Computed values

formula & symmetry & system & method & work function Φ [eV] \\
\hline
MgFe2As2 & P2/c & (111) surface & r2SCAN & 4.45 \\
V$_4$N$_5$ (10$\bar{1}$1) & P6$_3$/mmc, No. 194 & - & PBEsol & 4.92 \\
ReMoSi$_2$ (102) & P2$_1$, No. 4 & - & r2SCAN & 4.71 \\
CsCl-type InPd (221) & - & - & PBEsol & 4.43 \\
MnP-type PtGe (011) & - & - & r2SCAN & 4.80 \\
Ba$_3$P (001) & C2/m, No. 12 & - & LDA & 2.73 \\
Cr$_4$Ti$_3$C$_7$ (01$\bar{1}$8) & R$\bar{3}$m, No. 166 & spin-restricted & PBEsol & 4.65 \\
Sc6Au5 & Immm & (100) surface & r2SCAN & 3.58 \\
W$_2$TaSi$_6$ (011) & C222, No. 21 & - & r2SCAN & 4.69 \\
LuMgZn2 & Fm-3m & (110) surface & r2SCAN & 3.99 \\
GaAu (100) & Pnma, No. 62 & - & PBEsol & 4.51 \\
HoRhGe2 & Immm & (100) surface & r2SCAN & 4.32 \\